PET-MAD-S 1.6+D3(BJ) (machine-learned potential) predicts that Na4AgF3Br2 (Immm) (+2% uniaxial strain along [010]) has a strain energy of 1.236 meV atom⁻¹ and a uniaxial stress σ (positive in tension) of 1.074 GPa.
PET-OMAD-S (machine-learned potential) predicts that Si5Ge4Sn (R3m) (+0.8% biaxial strain in the (0001) plane) has a strain energy of 1.343 meV atom⁻¹ and a mean in-plane stress (negative in compression) of 1.188 GPa.
PET-OMat-S (machine-learned potential) predicts that C1 N3 Ti4 (C2/m) (+1.2% isotropic strain within the (001) plane) has a strain energy of 4.644 meV atom⁻¹ and a mean in-plane stress (negative in compression) of 6.241 GPa.
r2SCAN+D3(BJ)-ATM gives potassium sulfide (K₂S₃) (Cmc2₁) (+3% isotropic strain within the (001) plane) a strain energy of 6.319 meV atom⁻¹ and a mean in-plane stress (negative in compression) of 1.227 GPa.
DFT (PBEsol) predicts that kesterite Cu₂ZnSnSe₄ (I4̄) (+1% uniaxial strain parallel to [110]) has a strain energy of 0.477 meV atom⁻¹ and a uniaxial stress σ (positive in tension) of 0.708 GPa.
PBEsol+D3(BJ) gives a sheet of CaSn3O4 (+1% biaxial strain in its plane) a strain energy of 1.422 meV atom⁻¹ and an average in-plane stress (tensile positive) of 0.564 N/m.
PET-OMat-S (machine-learned potential) predicts that defect chalcopyrite CdGa₂Se₄ (-0.75% isotropic strain within the (110) plane) has a strain energy of 0.640 meV atom⁻¹ and a mean in-plane stress (negative in compression) of -0.510 GPa.
PET-OMAD-S (machine-learned potential) predicts that Ba1 O3 P1 (P2₁/c) (+1.5% uniaxial strain parallel to [100]) has a strain energy of 0.507 meV atom⁻¹ and a uniaxial stress σ (positive in tension) of 0.598 GPa.
PET-MAD-S 1.6 (machine-learned potential) predicts that layered LiTiO₂ (+0.8% uniaxial strain parallel to [11̄00]) has a strain energy of 0.374 meV atom⁻¹ and a uniaxial stress σ (positive in tension) of 1.666 GPa.
DFT-LDA predicts that Bi1 Br1 Se1 (Pnma) (-0.8% uniaxial strain parallel to [100]) has a strain energy of 0.075 meV atom⁻¹ and a uniaxial stress σ (positive in tension) of -0.109 GPa.
PET-OMAD-S (machine-learned potential) predicts that LiNbO3-type LiTaO₃ (+1.2% isotropic strain within the (112̄0) plane) has a strain energy of 2.651 meV atom⁻¹ and a mean in-plane stress (negative in compression) of 3.336 GPa.
DFT (PBEsol) gives intermetallic NiAgAl₂ (R3m) (+3% isotropic strain within the (0001) plane) (remark: doubtful) a strain energy of 15.11 meV atom⁻¹.
DFT (PBE) predicts that gallium nitride (GaN) (+3.6% isotropic strain within the (112̄0) plane) has a strain energy of 34.19 meV atom⁻¹ and a mean in-plane stress (negative in compression) of 12.19 GPa.
PET-MAD-S 1.6 (machine-learned potential) gives tungsten molybdenum nitride (W₄MoN₅) (Cm) (+2% uniaxial strain parallel to [100]) a strain energy of 4.228 meV atom⁻¹ and a uniaxial stress σ (positive in tension) of 6.729 GPa.
SevenNet-0 (machine-learned potential) gives Pb4 S1 Se3 (R3̄m) (-1% uniaxial strain parallel to [112̄0]) a strain energy of 0.348 meV atom⁻¹ and a uniaxial stress σ (positive in tension) of -0.377 GPa.
CHGNet 0.3.0 (machine-learned potential) predicts that B6 P1 (R3̄m) (-2% isotropic strain within the (101̄0) plane) has a strain energy of 5.132 meV atom⁻¹ and a mean in-plane stress (negative in compression) of -4.820 GPa.